Calculated properties

r²SCAN+U run on Mn2GeWO6 (R3) finished: density = 7.17 g/cm³, energy above competing phases = 124 meV/atom
r2SCAN meta-GGA run on tetragonal Ru2Fe8Ba5As10 (I4/m, no. 87), nonmagnetic calculation finished: calculated band gap = 0.00 eV